Simulation summary

Compound  Symmetry  Case  Method  Remark  Result
CuFSeSr  P4/nmm  -  r²SCAN + spin-orbit coupling  -  900 K conductivity-to-relaxation-time ratio (undoped) 0.00018 ×10¹⁸ per Ω m s
PdS₃Sn  C2/m  electrons in the conduction band  HSE06 + spin-orbit coupling  -  (S²σ/τ)_max at T = 300 K 6.8 ×10¹⁰ W/(m K² s); (S²σ/τ)_max at T = 600 K 20 ×10¹⁰ W/(m K² s); (S²σ/τ)_max at T = 900 K 37 ×10¹⁰ W/(m K² s)
BiCrTeO6  P-31c  -  r²SCAN+U  without LO-TO splitting  ω_max(Γ) 712 cm^-1
Ca2Te2O7  Cm  -  r²SCAN  -  ion-clamped dielectric constant 3.70; ionic dielectric constant 15.5; refractive index n 1.92; birefringence Δn 0.214; sub-gap reflectivity R 0.100; high-frequency polarizability α∞ 18.0 Å³ per formula unit
α-MoO3  Pnma  holes  HSE06 + spin-orbit coupling  -  absolute Seebeck coefficient S(T = 600 K) at doping level N = 1e+18 cm⁻³ 734 μV K⁻¹; absolute Seebeck coefficient S(T = 600 K) at doping level N = 1e+19 cm⁻³ 536 μV K⁻¹; absolute Seebeck coefficient S(T = 600 K) at doping level N = 1e+20 cm⁻³ 338 μV K⁻¹; absolute Seebeck coefficient S(T = 600 K) at doping level N = 1e+21 cm⁻³ 146 μV K⁻¹
ZnCrO4  Cmcm  at 600 K  r²SCAN  -  100 × F_cubic/F_harmonic at classical thermal displacements 19; % of heat-carrying phonon scattering from 4ph processes 16; percentage of lattice thermal conductivity from wave-like tunnelling 21
Sr5CaS6  C2/m  at 600 K  r²SCAN+rVV10  -  κ_lat 3.7 W/(m·K); phonon thermal conductivity of the isotopically pure crystal 3.7 W/(m·K); lattice thermal conductivity at a grain size of 100 nm 2.4 W/(m·K); thermal diffusivity α (lattice only) 2.4 mm²/s; volumetric heat capacity at constant volume 1.54 MJ/(m³ K); heat-capacity-weighted relative anharmonic linewidth (% of phonon frequency) 3.0
IrSbTe  P2₁3  -  HSE06 + spin-orbit coupling  -  600 K conductivity-to-relaxation-time ratio (undoped) 6.6e-05 ×10¹⁸ per Ω m s; 900 K conductivity-to-relaxation-time ratio (undoped) 0.0065 ×10¹⁸ per Ω m s